Relaxed structures from a DFT study of C substituting for Si at the coincidence interface of Si-terminated NiSi2(111) with N-terminated TiN(111)

They can include metastable forms and reference structures, such as a clean host or a free molecule. Learned potentials proposed many of the starting structures, and made any amorphous part.

A periodic cell (CN48Ni36Si71Ti36), relaxed in r2SCAN with the first 45 atoms held:
192
Lattice="9.52 3.2978 0 -7.616 6.5957 0 -0.0159 -0.3525 24.9285" pbc="T T T"
Ti 0.306 1.656 19.233
Ti 2.287 3.661 19.218
Ti -0.454 4.377 19.205
Ti -3.348 4.911 19.335
Ti -6.318 5.461 19.349
Ti 3.211 0.944 19.36
Ti -2.504 2.222 19.355
Ti 8.033 2.756 19.421
Ti 5.094 3.204 19.421
Ti 4.212 5.913 19.357
Ti 1.45 6.527 19.365
Ti -1.447 7.036 19.392
N 1.895 2.041 20.399
N -0.888 2.814 20.391
N 1.159 4.834 20.39
N 4.813 1.485 20.456
N 6.697 3.858 20.46
N -1.688 5.34 20.525
N 0.177 7.631 20.457
N 0.099 0.089 20.561
N -3.789 3.319 20.61
N 3.753 4.257 20.557
N -4.71 5.871 20.609
N 3.059 7.093 20.62
Si -4.98 4.329 21.495
Si 1.004 1.163 21.707
Si -1.187 4.036 21.697
Si 2.369 4.491 21.696
Si 6.536 4.207 22.139
Si 0.58 7.601 22.135
Si -3.011 7.752 22.138
Ni -3.132 3.182 22.677
Ni -4.908 6.486 22.681
Ni 2.627 6.594 22.68
Ni 0.74 3.223 22.897
Ni 8.427 3.162 22.915
Ni 4.562 3.312 22.918
Ni -1.251 6.493 22.939
Si -1.142 2.089 23.432
Si 2.664 2.154 23.442
Si 0.696 5.419 23.445
Si 6.453 2.124 23.494
Si -3.08 5.336 23.52
Si 4.481 5.473 23.521
Si 2.723 8.744 23.526
Si -3.091 3.534 0.056
Si -4.929 6.812 0.061
Si 2.661 6.884 0.06
Si 0.753 3.537 0.181
Si 8.423 3.544 0.196
Si 4.532 3.584 0.196
Si -1.179 6.785 0.21
Ni -1.193 2.449 0.905
Ni 2.669 2.391 0.901
Ni 6.464 2.435 0.901
Ni 0.784 5.763 0.908
Ni -3.084 5.69 0.969
Ni 4.537 5.775 0.95
Ni 2.696 9.038 0.968
Si 0.743 1.35 1.672
Si -4.97 4.63 1.745
Si -1.14 4.633 1.666
Si 2.653 4.614 1.658
Si 6.444 4.64 1.67
Si -3.056 7.904 1.685
Si 0.766 7.94 1.685
Si -1.169 2.41 3.236
Si 2.663 2.394 3.234
Si 6.462 2.399 3.246
Si 0.758 5.712 3.235
Si -3.085 5.685 3.278
Si 4.557 5.725 3.255
Si 2.657 9.011 3.278
Ni 0.741 1.334 4.001
Ni -1.142 4.605 3.987
Ni 2.663 4.585 3.967
Ni 6.455 4.596 3.991
Ni -3.061 7.888 4.018
Ni 0.745 7.899 4.025
Ni -4.985 4.599 4.081
Si -3.048 3.492 4.773
Si 0.747 3.509 4.792
Si 4.577 3.501 4.785
Si 8.366 3.521 4.781
Si -5.001 6.814 4.814
Si -1.158 6.775 4.795
Si 2.636 6.771 4.812
Si 2.691 4.567 6.309
Si 0.673 1.347 6.433
Si -1.155 4.523 6.392
Si -5.018 4.581 6.401
Si 6.526 4.605 6.401
Si -3.072 7.869 6.358
Si 0.729 7.857 6.373
Ni 8.372 3.43 7.037
Ni -3.1 3.513 7.017
Ni 4.585 3.465 7.059
Ni 0.814 3.551 7.061
Ni 2.624 6.713 7.118
Ni -5.017 6.787 7.101
Ni -1.184 6.755 7.084
Si 2.692 2.391 7.82
Si -3.101 5.694 7.838
Si 6.455 2.384 7.862
Si 4.573 5.623 7.858
Si 0.662 5.704 7.908
Si 2.618 8.939 7.892
Ni -1.113 2.368 8.367
Si -3.059 3.459 9.279
Si 0.825 3.543 9.369
Si 8.265 3.473 9.399
Si 2.575 6.433 9.492
Si -1.311 6.836 9.519
Si -5.074 6.991 9.542
Ni 2.901 2.656 10.037
Ni 6.332 2.438 10.116
Ni -3.225 5.723 10.082
Ni 0.524 1.448 10.171
Ni 4.638 5.48 10.151
Ni 0.508 5.707 10.226
Ni 2.45 8.734 10.169
Si -5.019 4.459 10.472
C 2.191 4.515 10.459
Si -1.358 2.583 10.754
Si 0.416 7.849 11.244
Si -3.044 8.007 11.208
Si 6.477 4.277 11.411
Si -1.478 4.959 11.359
Si 2.251 4.013 12.24
Si 0.439 1.628 12.309
Si -6.215 5.448 12.304
Si 4.344 6.068 12.295
N 4.76 1.541 12.995
N 1.918 2.372 12.992
N 0.174 7.691 13.009
N 0.259 0.026 13.125
N 6.697 3.851 13.129
N 3.758 4.502 13.063
N -1.772 5.335 13.059
N 3.074 7.145 13.132
N -0.753 2.564 13.245
N -4.807 5.97 13.234
N -3.819 3.19 13.279
N 1.124 4.87 13.253
Ti -3.11 6.491 14.14
Ti 6.406 2.098 14.174
Ti -2.15 3.723 14.236
Ti -0.205 6.002 14.162
Ti 3.629 2.651 14.296
Ti -1.263 0.994 14.354
Ti 5.481 4.819 14.409
Ti 1.609 8.2 14.371
Ti 1.72 0.504 14.528
Ti 0.688 3.289 14.462
Ti -4.939 4.362 14.511
Ti 2.6 5.523 14.501
N -0.565 4.364 15.545
N -1.495 7.077 15.469
N 3.323 1.033 15.563
N 0.389 1.587 15.618
N -2.472 2.115 15.584
N 7.985 2.675 15.572
N 5.155 3.19 15.565
N 2.334 3.786 15.602
N -3.352 4.885 15.566
N -6.274 5.46 15.65
N 1.321 6.58 15.591
N 4.209 5.981 15.663
Ti 4.847 1.568 16.803
Ti 2.015 2.138 16.834
Ti -0.876 2.664 16.812
Ti 6.721 3.76 16.846
Ti 1.036 4.924 16.814
Ti -1.817 5.438 16.753
Ti -4.622 5.983 16.849
Ti 0.111 7.648 16.834
Ti 0.085 -0.056 16.86
Ti -3.739 3.22 16.854
Ti 3.898 4.337 16.858
Ti 2.946 7.13 16.884
N 0.715 3.239 17.988
N -2.135 3.812 18.038
N 1.664 0.475 18.059
N -1.25 1.042 18.079
N 6.43 2.126 18.136
N 3.611 2.626 18.075
N -4.98 4.341 18.109
N 5.47 4.856 18.112
N 2.646 5.435 18.062
N -0.205 6.029 18.06
N -3.048 6.527 18.09
N 1.653 8.205 18.116

A periodic cell (CN48Ni36Si71Ti36), relaxed in r2SCAN with the first 45 atoms held:
192
Lattice="9.52 3.2978 0 -7.616 6.5957 0 -0.0159 -0.3525 24.9285" pbc="T T T"
Ti 0.306 1.656 19.233
Ti 2.287 3.661 19.218
Ti -0.454 4.377 19.205
Ti -3.348 4.911 19.335
Ti -6.318 5.461 19.349
Ti 3.211 0.944 19.36
Ti -2.504 2.222 19.355
Ti 8.033 2.756 19.421
Ti 5.094 3.204 19.421
Ti 4.212 5.913 19.357
Ti 1.45 6.527 19.365
Ti -1.447 7.036 19.392
N 1.895 2.041 20.399
N -0.888 2.814 20.391
N 1.159 4.834 20.39
N 4.813 1.485 20.456
N 6.697 3.858 20.46
N -1.688 5.34 20.525
N 0.177 7.631 20.457
N 0.099 0.089 20.561
N -3.789 3.319 20.61
N 3.753 4.257 20.557
N -4.71 5.871 20.609
N 3.059 7.093 20.62
Si -4.98 4.329 21.495
Si 1.004 1.163 21.707
Si -1.187 4.036 21.697
Si 2.369 4.491 21.696
Si 6.536 4.207 22.139
Si 0.58 7.601 22.135
Si -3.011 7.752 22.138
Ni -3.132 3.182 22.677
Ni -4.908 6.486 22.681
Ni 2.627 6.594 22.68
Ni 0.74 3.223 22.897
Ni 8.427 3.162 22.915
Ni 4.562 3.312 22.918
Ni -1.251 6.493 22.939
Si -1.142 2.089 23.432
Si 2.664 2.154 23.442
Si 0.696 5.419 23.445
Si 6.453 2.124 23.494
Si -3.08 5.336 23.52
Si 4.481 5.473 23.521
Si 2.723 8.744 23.526
Si -3.076 3.554 0.056
Si -4.914 6.833 0.058
Si 2.68 6.904 0.058
Si 0.772 3.561 0.179
Si 4.549 3.608 0.195
Si 8.439 3.57 0.193
Si -1.157 6.813 0.208
Ni 2.685 2.413 0.9
Ni -1.174 2.477 0.902
Ni 6.481 2.464 0.899
Ni 0.809 5.788 0.901
Ni -3.06 5.72 0.963
Ni 4.558 5.799 0.954
Ni 2.716 9.062 0.959
Si 0.761 1.375 1.666
Si 2.676 4.639 1.655
Si -4.944 4.662 1.731
Si -1.115 4.665 1.659
Si 6.467 4.668 1.672
Si -3.035 7.937 1.68
Si 0.786 7.969 1.671
Si 2.689 2.437 3.233
Si -1.14 2.46 3.234
Si 6.492 2.453 3.245
Si 0.8 5.758 3.227
Si -3.044 5.741 3.269
Si 4.591 5.773 3.26
Si 2.69 9.055 3.264
Ni 0.76 1.374 3.986
Ni 2.699 4.628 3.965
Ni -1.099 4.663 3.973
Ni 6.493 4.651 3.997
Ni -3.028 7.943 4.012
Ni 0.781 7.948 3.994
Ni -4.942 4.658 4.058
Si -3.002 3.551 4.759
Si 0.785 3.555 4.778
Si 4.617 3.561 4.791
Si 8.395 3.559 4.786
Si -1.115 6.833 4.786
Si 2.679 6.825 4.783
Si -4.971 6.869 4.799
Si 2.739 4.654 6.326
Si -3.027 7.946 6.342
Si 0.691 1.399 6.414
Si -1.078 4.608 6.376
Si -4.963 4.661 6.381
Si 6.567 4.694 6.417
Si 0.792 7.897 6.352
Ni 8.395 3.47 7.043
Ni -3.033 3.6 6.993
Ni 0.868 3.607 7.033
Ni 2.695 6.8 7.05
Ni 4.645 3.545 7.074
Ni -1.134 6.825 7.073
Ni -4.983 6.883 7.078
Si 2.739 2.467 7.832
Si -3.06 5.799 7.816
Si 6.508 2.414 7.892
Si 4.603 5.757 7.933
Si 2.685 8.954 7.915
Si 0.791 5.793 7.965
Ni -1.078 2.41 8.329
Si -2.915 3.67 9.225
Si 0.753 3.517 9.28
Si 8.367 3.452 9.367
Si 4.708 3.538 9.488
Si -1.159 6.798 9.488
Si -5.104 6.982 9.488
Ni 6.542 2.352 10.143
Ni 2.782 2.586 10.103
Ni -3.173 5.848 10.06
Ni 0.478 1.474 10.186
Ni 4.982 5.659 10.201
Ni 2.564 8.861 10.2
Si -5.005 4.525 10.309
Ni 0.585 5.607 10.3
C 1.902 4.257 10.562
Si -1.407 2.585 10.726
Si -2.97 8.009 11.178
Si 0.561 7.741 11.27
Si 6.528 4.201 11.409
Si -1.497 4.975 11.361
Si 0.403 1.615 12.322
Si 2.189 3.945 12.306
Si -6.241 5.461 12.301
Si 4.306 6.026 12.27
N 4.763 1.555 12.973
N 3.723 4.475 13.04
N 0.189 7.655 13.037
N 0.231 0.013 13.142
N 1.889 2.314 13.064
N 6.688 3.83 13.128
N -1.779 5.332 13.063
N 3.08 7.141 13.095
N -4.815 5.964 13.216
N -0.77 2.56 13.259
N -3.847 3.173 13.27
N 1.104 4.848 13.303
Ti -3.115 6.498 14.136
Ti 6.406 2.087 14.18
Ti -2.174 3.715 14.226
Ti -0.217 5.993 14.177
Ti 3.628 2.634 14.301
Ti -1.279 0.983 14.366
Ti 5.47 4.816 14.405
Ti 1.611 8.195 14.381
Ti 1.72 0.513 14.513
Ti 0.661 3.272 14.497
Ti -4.945 4.357 14.491
Ti 2.597 5.508 14.507
N -1.5 7.07 15.474
N 3.32 1.025 15.565
N 0.381 1.574 15.63
N -2.483 2.11 15.584
N 7.98 2.667 15.577
N 5.153 3.183 15.566
N 2.33 3.78 15.611
N -0.582 4.358 15.559
N -3.362 4.88 15.56
N -6.275 5.453 15.645
N 1.321 6.573 15.597
N 4.202 5.977 15.658
Ti 4.842 1.563 16.807
Ti 2.016 2.133 16.836
Ti -0.891 2.659 16.823
Ti -3.747 3.213 16.847
Ti 6.717 3.754 16.849
Ti 1.035 4.921 16.825
Ti -1.826 5.433 16.754
Ti -4.63 5.978 16.842
Ti 0.105 7.644 16.835
Ti 0.084 -0.062 16.863
Ti 3.895 4.332 16.861
Ti 2.948 7.123 16.886
N 0.712 3.235 17.99
N -2.142 3.811 18.04
N 1.663 0.471 18.059
N -1.253 1.037 18.082
N 6.428 2.123 18.137
N 3.609 2.624 18.078
N -4.981 4.34 18.107
N 5.469 4.855 18.112
N 2.645 5.431 18.063
N -0.21 6.026 18.062
N -3.054 6.525 18.089
N 1.652 8.2 18.115

A periodic cell (CN48Ni36Si71Ti36), relaxed in r2SCAN with the first 45 atoms held:
192
Lattice="9.52 3.2978 0 -7.616 6.5957 0 -0.0159 -0.3525 24.9285" pbc="T T T"
Ti 0.306 1.656 19.233
Ti 2.287 3.661 19.218
Ti -0.454 4.377 19.205
Ti -3.348 4.911 19.335
Ti -6.318 5.461 19.349
Ti 3.211 0.944 19.36
Ti -2.504 2.222 19.355
Ti 8.033 2.756 19.421
Ti 5.094 3.204 19.421
Ti 4.212 5.913 19.357
Ti 1.45 6.527 19.365
Ti -1.447 7.036 19.392
N 1.895 2.041 20.399
N -0.888 2.814 20.391
N 1.159 4.834 20.39
N 4.813 1.485 20.456
N 6.697 3.858 20.46
N -1.688 5.34 20.525
N 0.177 7.631 20.457
N 0.099 0.089 20.561
N -3.789 3.319 20.61
N 3.753 4.257 20.557
N -4.71 5.871 20.609
N 3.059 7.093 20.62
Si -4.98 4.329 21.495
Si 1.004 1.163 21.707
Si -1.187 4.036 21.697
Si 2.369 4.491 21.696
Si 6.536 4.207 22.139
Si 0.58 7.601 22.135
Si -3.011 7.752 22.138
Ni -3.132 3.182 22.677
Ni -4.908 6.486 22.681
Ni 2.627 6.594 22.68
Ni 0.74 3.223 22.897
Ni 8.427 3.162 22.915
Ni 4.562 3.312 22.918
Ni -1.251 6.493 22.939
Si -1.142 2.089 23.432
Si 2.664 2.154 23.442
Si 0.696 5.419 23.445
Si 6.453 2.124 23.494
Si -3.08 5.336 23.52
Si 4.481 5.473 23.521
Si 2.723 8.744 23.526
Si -3.093 3.579 0.06
Si -4.932 6.864 0.062
Si 2.66 6.929 0.063
Si 0.754 3.592 0.183
Si 4.529 3.644 0.201
Si 8.417 3.6 0.196
Si -1.183 6.843 0.214
Ni -1.192 2.51 0.909
Ni 2.666 2.452 0.922
Ni 6.458 2.497 0.911
Ni 0.78 5.82 0.912
Ni -3.088 5.75 0.972
Ni 4.535 5.841 0.965
Ni 2.694 9.098 0.963
Si 0.737 1.411 1.679
Si -1.144 4.7 1.673
Si 2.65 4.684 1.667
Si 6.442 4.708 1.678
Si -3.059 7.969 1.698
Si 0.764 8.005 1.682
Si -4.975 4.704 1.758
Si -1.174 2.517 3.245
Si 0.748 5.81 3.243
Si 2.652 2.499 3.258
Si 6.45 2.509 3.261
Si -3.095 5.794 3.286
Si 4.551 5.839 3.276
Si 2.648 9.114 3.273
Ni 0.723 1.429 4.006
Ni -1.156 4.717 3.997
Ni 2.654 4.705 3.987
Ni 6.454 4.717 4.002
Ni -3.068 7.992 4.04
Ni 0.738 8.003 4.009
Ni -4.997 4.729 4.101
Si -3.06 3.614 4.787
Si 0.737 3.618 4.787
Si 4.57 3.624 4.785
Si 8.349 3.621 4.79
Si -1.159 6.888 4.815
Si 2.626 6.9 4.827
Si -5.019 6.946 4.854
Si 2.663 4.733 6.342
Si -1.173 4.663 6.414
Si -5.038 4.772 6.421
Si 6.513 4.779 6.423
Si -3.096 8.026 6.383
Si 0.716 7.988 6.36
Si 0.627 1.49 6.459
Ni 8.32 3.547 7.049
Ni -3.138 3.685 7.034
Ni 0.785 3.688 7.037
Ni 4.576 3.636 7.053
Ni -1.181 6.898 7.111
Ni 2.609 6.903 7.144
Ni -5.046 6.989 7.168
Si -3.119 5.874 7.845
Si 6.419 2.517 7.893
Si 2.657 2.615 7.941
Si 4.537 5.815 7.876
Si 2.585 9.104 7.928
Si 0.701 5.817 7.961
Ni -1.174 2.524 8.334
Si -3.083 3.743 9.316
Si 8.258 3.638 9.379
Si 0.665 3.672 9.356
Si 4.575 3.675 9.492
Si -1.256 6.954 9.52
Si 2.486 6.847 9.614
Si -5.18 7.13 9.609
Ni 6.433 2.511 10.147
Ni 4.581 5.869 10.122
Ni -3.211 6.008 10.073
Ni 0.412 1.611 10.204
Ni 2.661 2.778 10.217
Ni 0.51 5.757 10.23
Ni 2.453 9.047 10.178
Si -5.017 4.792 10.63
Si -1.464 2.699 10.752
Si 4.545 1.555 11.21
Si 0.473 7.842 11.231
Si -1.512 5.061 11.334
Si 6.491 4.31 11.446
Si 2.302 3.754 12.211
Si 0.392 1.522 12.331
Si 4.362 5.93 12.273
C -5.449 4.983 12.419
N 4.761 1.556 13.001
N 3.231 7.246 13.001
N 0.21 7.667 12.997
N 1.89 2.197 13.138
N 6.684 3.838 13.139
N 3.774 4.428 13.082
N -1.776 5.344 13.059
N 0.127 0.058 13.239
N -0.774 2.577 13.231
N 1.181 4.794 13.151
N -4.839 5.868 13.214
N -3.812 3.13 13.289
Ti -0.162 5.977 14.123
Ti 6.423 2.088 14.172
Ti -2.149 3.711 14.216
Ti -3.063 6.501 14.164
Ti 3.616 2.599 14.346
Ti 1.671 8.259 14.25
Ti -1.267 0.991 14.37
Ti 0.674 3.27 14.432
Ti 5.48 4.796 14.444
Ti 1.685 0.49 14.479
Ti 2.608 5.43 14.48
Ti -4.93 4.301 14.553
N -1.482 7.048 15.449
N 8 2.654 15.547
N -0.564 4.357 15.532
N 1.35 6.568 15.533
N 3.311 0.993 15.562
N 0.386 1.58 15.631
N -2.48 2.117 15.604
N 5.164 3.159 15.58
N 2.332 3.776 15.596
N -3.347 4.864 15.583
N -6.277 5.432 15.635
N 4.206 5.949 15.678
Ti -1.815 5.427 16.746
Ti 0.085 -0.089 16.85
Ti 4.849 1.547 16.813
Ti 2.019 2.128 16.827
Ti -0.884 2.664 16.822
Ti 1.035 4.903 16.807
Ti -4.635 5.976 16.845
Ti 0.113 7.622 16.794
Ti -3.74 3.207 16.865
Ti 6.726 3.745 16.866
Ti 3.904 4.327 16.867
Ti 2.937 7.102 16.872
N 0.716 3.231 17.987
N -2.136 3.808 18.04
N -0.203 6.019 18.049
N 1.66 0.469 18.055
N -1.243 1.033 18.076
N 6.436 2.113 18.13
N 3.61 2.615 18.078
N -4.99 4.336 18.107
N 5.472 4.847 18.119
N 2.641 5.423 18.061
N -3.051 6.519 18.088
N 1.652 8.192 18.105

A periodic cell (CN48Ni36Si71Ti36), relaxed in r2SCAN with the first 45 atoms held:
192
Lattice="9.52 3.2978 0 -7.616 6.5957 0 -0.0159 -0.3525 24.9285" pbc="T T T"
Ti 0.306 1.656 19.233
Ti 2.287 3.661 19.218
Ti -0.454 4.377 19.205
Ti -3.348 4.911 19.335
Ti -6.318 5.461 19.349
Ti 3.211 0.944 19.36
Ti -2.504 2.222 19.355
Ti 8.033 2.756 19.421
Ti 5.094 3.204 19.421
Ti 4.212 5.913 19.357
Ti 1.45 6.527 19.365
Ti -1.447 7.036 19.392
N 1.895 2.041 20.399
N -0.888 2.814 20.391
N 1.159 4.834 20.39
N 4.813 1.485 20.456
N 6.697 3.858 20.46
N -1.688 5.34 20.525
N 0.177 7.631 20.457
N 0.099 0.089 20.561
N -3.789 3.319 20.61
N 3.753 4.257 20.557
N -4.71 5.871 20.609
N 3.059 7.093 20.62
Si -4.98 4.329 21.495
Si 1.004 1.163 21.707
Si -1.187 4.036 21.697
Si 2.369 4.491 21.696
Si 6.536 4.207 22.139
Si 0.58 7.601 22.135
Si -3.011 7.752 22.138
Ni -3.132 3.182 22.677
Ni -4.908 6.486 22.681
Ni 2.627 6.594 22.68
Ni 0.74 3.223 22.897
Ni 8.427 3.162 22.915
Ni 4.562 3.312 22.918
Ni -1.251 6.493 22.939
Si -1.142 2.089 23.432
Si 2.664 2.154 23.442
Si 0.696 5.419 23.445
Si 6.453 2.124 23.494
Si -3.08 5.336 23.52
Si 4.481 5.473 23.521
Si 2.723 8.744 23.526
Si -3.098 3.586 0.061
Si -4.936 6.866 0.064
Si 2.655 6.934 0.064
Si 0.748 3.594 0.183
Si 8.41 3.61 0.198
Si 4.522 3.651 0.199
Si -1.186 6.849 0.215
Ni -1.201 2.522 0.917
Ni 2.662 2.454 0.919
Ni 6.447 2.509 0.904
Ni 0.775 5.819 0.91
Ni -3.089 5.759 0.973
Ni 4.53 5.848 0.962
Ni 2.687 9.103 0.964
Si 0.73 1.42 1.676
Si -1.15 4.711 1.689
Si 2.647 4.686 1.664
Si 6.435 4.717 1.684
Si -3.063 7.976 1.702
Si 0.75 8.009 1.668
Si -4.976 4.712 1.755
Si 0.745 5.814 3.241
Si -1.187 2.54 3.255
Si 2.645 2.502 3.257
Si 6.435 2.523 3.255
Si -3.097 5.806 3.29
Si 4.548 5.851 3.275
Si 2.638 9.122 3.273
Ni 0.707 1.443 3.997
Ni -1.16 4.744 4.028
Ni 2.659 4.705 3.98
Ni 6.444 4.731 4.013
Ni -3.074 8.001 4.044
Ni 0.715 8.008 3.978
Ni -4.998 4.741 4.094
Si -3.066 3.63 4.807
Si 0.737 3.628 4.79
Si 4.57 3.625 4.811
Si 8.338 3.62 4.776
Si 2.611 6.911 4.787
Si -5.03 6.962 4.849
Si -1.173 6.915 4.859
Si 2.669 4.735 6.33
Si 0.691 7.995 6.327
Si 0.609 1.519 6.449
Si -5.032 4.781 6.415
Si 6.515 4.799 6.438
Si -3.109 8.042 6.399
Si -1.178 4.696 6.454
Ni 8.313 3.537 7.022
Ni 0.797 3.715 7.041
Ni 4.58 3.641 7.091
Ni -3.136 3.703 7.062
Ni 2.584 6.911 7.068
Ni -5.071 7.013 7.144
Ni -1.198 6.96 7.189
Si 4.514 5.845 7.83
Si 0.69 5.84 7.948
Si -3.14 5.886 7.87
Si 2.577 9.087 7.913
Si 2.652 2.647 7.958
Si 6.407 2.587 8.018
Ni -1.174 2.53 8.252
Si 8.302 3.67 9.298
Si -2.962 3.632 9.42
Si 0.569 3.692 9.378
Si 2.43 6.84 9.501
Si -5.226 7.162 9.529
Si 4.543 3.767 9.577
Si -1.285 7.15 9.624
Ni 4.486 5.983 10.038
Ni -3.191 6.048 10.098
Ni 0.299 1.662 10.228
Ni 2.62 2.753 10.229
Ni 0.429 5.804 10.211
Ni 2.445 9.012 10.206
Ni 6.492 2.754 10.349
Si -4.972 4.821 10.436
Si 4.549 1.618 11.23
Si -1.574 2.475 11.334
Si -1.519 5.031 11.324
Si 0.513 7.877 11.268
C 6.88 4.021 11.772
Si 2.312 3.774 12.201
Si 4.301 6.005 12.233
Si 0.507 1.529 12.314
Si -6.204 5.436 12.34
N 4.776 1.583 13.012
N 6.763 3.796 13.035
N 3.787 4.438 13.044
N 0.206 7.684 13.029
N -0.817 2.516 13.101
N 1.158 4.78 13.133
N -1.783 5.345 13.054
N 3.085 7.125 13.094
N 0.264 -0.025 13.162
N 1.918 2.208 13.157
N -3.831 3.142 13.225
N -4.787 5.952 13.261
Ti -0.189 5.97 14.117
Ti -3.088 6.501 14.13
Ti 6.436 2.062 14.236
Ti 3.638 2.634 14.345
Ti -2.176 3.733 14.255
Ti -1.211 0.98 14.426
Ti 0.674 3.284 14.413
Ti 5.483 4.815 14.386
Ti 2.601 5.465 14.434
Ti 1.633 8.168 14.386
Ti 1.746 0.509 14.541
Ti -4.925 4.326 14.485
N -0.569 4.351 15.523
N -1.483 7.046 15.468
N 3.337 1.014 15.588
N 0.379 1.582 15.61
N -2.47 2.104 15.579
N 7.991 2.655 15.582
N 5.175 3.179 15.569
N 2.317 3.772 15.581
N -3.355 4.873 15.562
N 4.214 5.949 15.633
N 1.333 6.546 15.567
N -6.262 5.43 15.651
Ti -1.811 5.431 16.737
Ti 4.85 1.557 16.819
Ti 1.998 2.128 16.827
Ti -0.885 2.661 16.812
Ti -3.732 3.193 16.843
Ti 3.902 4.323 16.843
Ti 1.034 4.907 16.794
Ti -4.621 5.96 16.849
Ti 0.117 7.635 16.82
Ti 0.08 -0.082 16.859
Ti 6.721 3.754 16.859
Ti 2.956 7.097 16.875
N 0.711 3.237 17.987
N -2.138 3.81 18.032
N 1.665 0.464 18.058
N -1.245 1.038 18.078
N 6.436 2.119 18.134
N 3.606 2.618 18.074
N -4.979 4.325 18.102
N 5.467 4.848 18.112
N 2.642 5.419 18.053
N -0.201 6.02 18.055
N -3.046 6.521 18.091
N 1.662 8.188 18.11
